Computed values

When CdCa2SO6 (R-3) is calculated with r²SCAN+D3(BJ), the computed smallest direct gap is 2.960 eV.

We ran DFT (PBEsol) on Ru2ZrSi (Fm-3m) (uniaxial [001] strain of -3%, laterally clamped) (remark: doubtful: the gap is so narrow that the bands may be crossed or inverted) and found that its computed smallest direct gap is 0.173 eV.

We ran HSE06 hybrid DFT on BiInK2Cl6 (R3) and found that its computed smallest direct gap is 3.109 eV.

When Zn4SSe3 (P3m1) (pressurized to 6 GPa) is calculated with DD-RSH-CAM, the computed smallest direct gap is 3.404 eV.